Calculated properties

formula & space group & functional & remark & highest zone-center phonon frequency [cm-1] \\
\hline
Ga3Al3P2Sb4 & P3m1 & PET-MAD-S 1.6 (machine-learned potential) & without LO-TO splitting & 415 \\